DFT results

With r²SCAN, we obtain for a Ga atom (bonded to 5 O; 2.73 Å from the defect) at an O vacancy (charge 0; the missing O was bonded to 1 Ga and 2 Zn; nearest metals Ga at 1.5 Å, Zn at 1.7 Å, Zn at 1.9 Å, Ga at 2.7 Å and Ga at 2.7 Å) in amorphous InGaZnO4 (cooled at 270 K/ps) (remark: such values missed their lab check; a learned potential made the glass; includes a lasting rearrangement of the glass; the sign means little, as η is near 1) a quadrupole coupling C_Q of ⁷¹Ga of -13.4 MHz and a field-gradient asymmetry η of 1.